| crystal | symmetry | case | method | remark | optical absorption edge taken at α = 1 μm⁻¹ [eV] |
|---|---|---|---|---|---|
| La2O2Te | I4/mmm | gap: HSE06, wavelength: 589, thickness: 500 | r2SCAN with independent particles and HSE06's gap, where absorption reaches 1 per μm | by direct transitions alone, 0.29 eV above the indirect gap | 3.06 |